First-principles data

A (010) slab of monoclinic strontium sulfite (SrSO3) (P2_1/m) (5.3 Å thick) was studied in HSE06@PBE, where its E_vac − E_CBM equals 1.29 eV.

tetragonal ordered MgSe0.5Te0.5(110) surface (P4/mmm) (14.3 Å thick) was studied in DFT (LDA), where its E_vac − E_CBM equals 4.46 eV.

orthorhombic AuKSe(010) surface (Cmcm) (4.1 Å thick) was studied in DFT-HSE06, where its E_vac − E_CBM equals 1.61 eV.

Within rVV10, an isolated sheet of rhombohedral ordered Hf0.25Zr0.75Se2 (R-3m) (1L) is found to have an E_vac − E_CBM of 5.22 eV.

Within r2SCAN+rVV10, a (100) slab of tetragonal dirubidium tetrachlorochromate (Rb2CrCl4) (I4/mmm) (5.0 Å thick) is found to have an E_vac − E_CBM of 3.55 eV.

Within DFT-PBEsol, a film, in (101) orientation, of AsBaCaF (with a thickness of about 8 Å, orientation given in the ordered crystal's own axes) is found to have an E_vac − E_CBM of 2.04 eV.

Within sX-LDA, monoclinic Pb6S5Te(010) surface (C2/m) (12.8 Å thick) is found to have an E_vac − E_CBM of 3.47 eV.

Within optPBE-vdW, the (100) surface of RbLi2F3 (I4/mmm) (5.8 Å film) is found to have an E_vac − E_CBM of 1.75 eV.

Within HSEsol, monoclinic BaBiCuSe3(010) surface (P2_1/m) (6.2 Å thick) is found to have an E_vac − E_CBM of 3.29 eV.

An isolated sheet of HfS2Se2Zr was studied in DFT-PBEsol, where its E_vac − E_CBM equals 5.16 eV.

A (001) slab of ferropseudobrookite (iron dititanate) (20.0 Å thick) was studied in DFT-HSE06, where its E_vac − E_CBM equals 2.98 eV.

The (001) surface of LaZr2Sn (Cmcm) (4.4 Å film) was studied in DFT-r2SCAN, where its E_vac − E_CBM equals 3.25 eV.